{"formula": "AsGa₃NP", "sg": "P3m1", "case": "Si_As center (site 1 of 2), sublattice concentration 1/8", "xc": "r²SCAN+rVV10", "remark": "doubtful: the moment doesn't fit the electron count, so bands are partly filled on this k-mesh", "total spin magnetic moment of the cell [Bohr magnetons]": 0.775, "highest spin moment of any atom [Bohr magnetons]": 0.110}
{"formula": "IrSn", "sg": "P-3m1", "case": "Be substituting for Sn, 1 in 18", "xc": "BLYP", "N(E) within ~0.4 eV of EF [states/eV per atom]": 0.401}
{"formula": "CoSiTi", "sg": "P2₁/m", "xc": "PET-OMat-S (machine-learned potential)", "bulk elastic modulus [GPa]": 175}
{"formula": "Cr₂PdTe₆", "case": "sheet", "xc": "r²SCAN+rVV10", "work function [eV]": 5.4}
{"formula": "CHf₅N₄(110)", "sg": "C2/m", "case": "6.0 Å thin film", "xc": "r²SCAN+SOC", "remark": "doubtful: it includes the strain energy of another functional's geometry", "surface energy per unit area [J/m2]": 2.8}
{"formula": "BaIr₂Sn₂", "sg": "I4/mmm", "case": "neutral V_Sn center, 25-atom cell, μi = μi(pure element)", "xc": "DFT-PBEsol", "formation enthalpy [eV]": 2.8}
{"formula": "VP2S6", "sg": "R3", "case": "sheet, 2 layers", "xc": "r²SCAN+D3(BJ)", "work function [eV]": 6.2}
{"formula": "CaCl₆Mn", "case": "neutral Mn_Cl center in a sheet, cell size N_atoms = 32", "xc": "DFT-HSE06", "remark": "doubtful: a label or description may not fit the structure that was computed", "IP [eV]": 7.8}
{"formula": "CMn₂Zn(11-20)", "sg": "R3m", "case": "8.4 Å thin film", "xc": "DFT-PBEsol", "work function [eV]": 4.2}
{"formula": "ordered Cd₀.₂₅Hg₀.₇₅Se", "sg": "Pmn2₁", "case": "P_Se center (site 1 of 3), sublattice concentration 1/16", "xc": "DFT (LDA)", "remark": "doubtful: it includes the strain energy of another functional's geometry", "substitution energy [eV]": 1.3}
{"formula": "Ge₇Nb₁₀", "sg": "P-31m", "xc": "DFT-r2SCAN", "N(E) within ~0.4 eV of EF [states/eV per atom]": 0.491}
{"formula": "Mg2TaPd9", "sg": "P4/mmm", "case": "In substituting for Mg, 1 in 8", "xc": "DFT-HSE06", "N(E) within ~0.4 eV of EF [states/eV per atom]": 0.397}
{"formula": "InSc", "sg": "P4/mmm", "xc": "r²SCAN+rVV10", "N(E) within ~0.4 eV of EF [states/eV per atom]": 0.788}
{"formula": "Ga6P2As3Sb", "sg": "Pmm2", "case": "Cd substituting for Ga (site 1 of 4), 1 in 12", "xc": "DFT-HSE06", "calculated maximum gap around the Fermi energy [eV]": 0.498, "calculated energy separation between the highest filled and lowest empty states [eV]": 0.000}
{"formula": "Nb2W5", "sg": "R-3m", "xc": "PBEsol+DMFT", "largest paramagnetic-state d-shell local moment at long times [Bohr magnetons]": 0.023, "max. instantaneous d moment [Bohr magnetons]": 1.702, "ratio of the quasiparticle effective mass to the band mass": 1.021}
{"formula": "Ag₃Al₂Cu₂", "sg": "R3m", "case": "Fe_Cu center (next to 6 Ag and 6 Cu), sublattice concentration 1/8", "xc": "MACE-MPA-0 (machine-learned potential)", "substitution energy [eV]": 1.0}
{"formula": "CsVMo2O8", "sg": "P-3m1", "case": "(10-10) surface, 4.9 Å film", "xc": "DFT-PBEsol", "highest spin moment of any atom [Bohr magnetons]": 0.338}
{"formula": "Hg2SeTe", "sg": "I-42d", "xc": "r²SCAN-L", "calculated bandgap energy [eV]": 0.0}
{"formula": "AsSb₂Sn₃", "sg": "I4/mmm", "xc": "PET-OMAD-S (machine-learned potential)", "lowest optical-branch frequency at the BZ center (negative for an imaginary mode) [cm-1]": -31.17}
{"formula": "CuAl2-type NiTa₂", "case": "Au_Ni center, sublattice concentration 1/8", "xc": "rVV10", "remark": "doubtful: it includes the strain energy of another functional's geometry", "substitution energy [eV]": 1.2}
{"formula": "BaMnS₄Y", "sg": "P2₁/m", "case": "Cs_Ba center, sublattice concentration 1/4", "xc": "TM", "remark": "doubtful: it includes the strain energy of another functional's geometry", "substitution energy [eV]": 2.6}
{"formula": "AsRuTe", "sg": "P-1", "case": "Si_As center, sublattice concentration 1/12", "xc": "DFT-HSE06", "calculated maximum gap around the Fermi energy [eV]": 1.560, "calculated energy separation between the highest filled and lowest empty states [eV]": 0.000}
{"formula": "Ti4Nb4Ir", "sg": "I4/mmm", "case": "(100) surface, 9.6 Å film", "xc": "PBEsol+DMFT", "largest paramagnetic-state d-shell local moment at long times [Bohr magnetons]": 0.210, "max. instantaneous d moment [Bohr magnetons]": 1.815, "ratio of the quasiparticle effective mass to the band mass": 1.168}
{"formula": "Pb₄S₄SeSn(010)", "sg": "Cm", "case": "4.2 Å thin film", "xc": "r²SCAN+SOC", "remark": "doubtful: it includes the strain energy of another functional's geometry", "surface energy per unit area [J/m2]": 0.2}
{"formula": "Ag5Al7", "sg": "P2/m", "case": "neutral Ag vacancy (next to 6 Ag and 6 Al), 24-atom cell", "xc": "DFT-PBEsol", "N(E) within ~0.4 eV of EF [states/eV per atom]": 0.359}
{"formula": "In₆N₂P₃Sb", "sg": "Pm", "case": "neutral V_N center (site 1 of 2), 24-atom cell, μi = μi(pure element)", "xc": "DFT-r2SCAN", "formation enthalpy [eV]": 0.1}
{"formula": "V11Ru", "sg": "C2/m", "xc": "DFT-PBEsol", "N(E) within ~0.4 eV of EF [states/eV per atom]": 1.322}
{"formula": "Cd₃HgSe₂Te₂", "sg": "Amm2", "case": "As_Te center, sublattice concentration 1/8", "xc": "DFT-r2SCAN", "a-axis lattice constant [Å]": 4.438, "unit-cell parameter b [Å]": 8.956, "c [Å]": 12.71, "⟨dNN⟩ (dopant site, 4-fold coordination) [Å]": 2.595, "lattice volume change on a per-atom basis [%]": -1.523}
{"formula": "Sr2CuO2Cl2", "sg": "I4/mmm", "case": "S substituting for Cl, 1 in 10", "xc": "DFT-HSE06", "substitution energy [eV]": 2.6}
{"formula": "Al₄Au₃Ca₂Mg", "sg": "C222", "xc": "OFR2", "N(E) within ~0.4 eV of EF [states/eV per atom]": 0.492}
{"formula": "O₅Pb₂S", "sg": "C2/m", "xc": "AK13", "electron band mass [m_0]": 0.71}
{"formula": "CdMg₃Se₆Zn₂", "sg": "Cm", "case": "neutral V_Mg center (site 1 of 3), cell size N_atoms = 36", "xc": "DFT-r2SCAN", "remark": "doubtful: the moment doesn't fit the electron count, so bands are partly filled on this k-mesh", "calculated maximum gap around the Fermi energy [eV]": 1.917, "calculated energy separation between the highest filled and lowest empty states [eV]": 0.000}